Computed values

monoclinic Ba2Sr2CaO5 (Cm, #8) by hybrid DFT (HSE06) (remark: doubtful: the cell and its end members may not have kept one structure) -> ΔE_mix vs. I4/m Sr4CaO5 and I4/m Ba4CaO5 22.10 meV atom⁻¹